Simulation summary

Compound  Space group  Method  Result
FeTa3N6  Cm  DFT (r2SCAN)  calculated least direct gap 0.96 eV
Cs₂PbO₃  Cmcm  hybrid DFT (HSE06)  calculated least direct gap 2.97 eV
LiMnMoO4F  C2/c  hybrid DFT (HSE06)  calculated least direct gap 3.75 eV; calculated band gap with spin-orbit coupling 3.71 eV
Mg₃WP₄  Pca2₁  r²SCAN+rVV10  calculated least direct gap 0.50 eV